{"compound": "YScN2 (yttrium scandium nitride)", "space_group": "Cm", "method": "GGA-PBE", "remark": "doubtful: so small a gap may close between the k-points", "calculated band gap Eg [eV]": 0.03}
{"compound": "fresnoite (Ba2O8Si2Ti)", "system": "(100) in-plane biaxial strain of -1.5%", "method": "LDA", "calculated band gap Eg [eV]": 4.05}
{"compound": "La2LuAl3O9 (lanthanum lutetium aluminum oxide)", "space_group": "Cmmm", "system": "pressure: 3 GPa", "method": "GGA-PBE", "calculated band gap Eg [eV]": 3.34}
{"compound": "Nb2SSe2Te", "space_group": "P3m1", "system": "ε_biax = +1% in the (0001) plane, all other strains zero", "method": "LDA", "calculated band gap Eg [eV]": 0.00}
{"compound": "TiBiSc2O6", "space_group": "R3", "system": "on the lattice of TiBiFe2O6", "method": "GGA-PBE", "remark": "doubtful: the gap is so narrow that the bands may be crossed or inverted", "calculated band gap Eg [eV]": 0.12}
{"compound": "Sr2Hf2O5Te", "space_group": "I422", "method": "rev-vdW-DF2", "calculated band gap Eg [eV]": 1.78}
{"compound": "wurtzite boron nitride", "system": "(0001) in-plane biaxial strain of -2.4%", "method": "GW (G₀W₀@PBE)", "calculated band gap Eg [eV]": 6.51, "experiment": "unstrained BN (hexagonal, P63/mmc): band gap = 5.9 eV"}
{"compound": "BaCaZr2O6 (barium calcium zirconium oxide)", "space_group": "P4/mmm", "method": "HSE06@PBE", "calculated band gap Eg [eV]": 5.22}